Computed values

1. TiOBr (Pmmn), sheet, 1 layer: r2SCAN+rVV10 (remark: doubtful) cleavage energy Ecl 0.23 J/m^2
2. Mo1 S2 Se2 Ti1 (P3m1, #156), neutral titanium-on-molybdenum antisite defect, 24-atom cell, from the pure elements: MACE-MPA-0 (machine-learned potential) (remark: doubtful: it includes the strain energy of another functional's geometry) formation enthalpy -0.95 eV
3. Ag1 Au3 La3 Sn4 (Cm, #8): PET-MAD-S 1.6 (machine-learned potential) ΔEf -0.76 eV per atom
4. CoPtSi4 (R-3m), (11-20) surface, 3.9 Å film: DFT-PBE mean nearest-neighbor separation 2.302 angstrom, slab thickness between the outermost nuclei 2.027 angstrom, smallest interatomic separation 2.257 angstrom
5. Ge2 Ir1 Ni1 Ti2 (Pmn21, #31): DFT-PBE length of lattice vector a 3.853 angstrom, b 6.314 angstrom, c 7.328 angstrom, ρ 9.162 g/cm^3, mean nearest-neighbor separation 2.502 angstrom, smallest interatomic separation 2.413 angstrom
6. 1T-platinum diselenide (P-3m1, #164), two-dimensional crystal, 3 layers: DFT (LDA) E_vac − EF 4.96 eV
7. Al3 As3 In3 P1 Sb2 (P31m, #157): DFT-PBE electron band mass 0.06 m_0
8. As1 In2 P1 (I-42d, #122), (110) facet, 6.3 Å film: HSE06@PBE E_vac − E_VBM 5.37 eV